Computed values

[HSE06 with spin-orbit coupling where it matters, over all directions] Zn2PN3 (space group Cmc21): conduction-band effective mass = 0.35 mₑ
[HSE06 with spin-orbit coupling where it matters, over all directions] spinel ZnGa2O4 (space group Fd-3m): conduction-band effective mass = 0.28 mₑ
[HSE06 with spin-orbit coupling where it matters, over all directions] RaGeS3 (space group P2_1/c): conduction-band effective mass = 0.96 mₑ
[HSE06 with spin-orbit coupling where it matters, over all directions] SrGeSe2 (space group Pnma), carriers: electrons: conduction-band effective mass = 0.44 mₑ
[HSE06 with spin-orbit coupling where it matters, over all directions] ordered ZnTe0.125Se0.875 (space group P-4m2), carriers: electrons: conduction-band effective mass = 0.14 mₑ
[HSE06 with spin-orbit coupling where it matters, over all directions] wurtzite AlN (space group P63mc): conduction-band effective mass = 0.31 mₑ